When θ-Al2O3 (C2/m) is calculated with r²SCAN+D4, the relative permittivity εr (electronic contribution, averaged over directions) is 2.973 and the zero-frequency electronic refractive index (directional average) is 1.724. Measurements on Al2O3 (R-3c) find an electronic permittivity of 3.1 (single crystal, 300 K). Measurements on Al2O3 (corundum, R-3c) find a refractive index of 1.768 (at 589.3 nm, birefringent).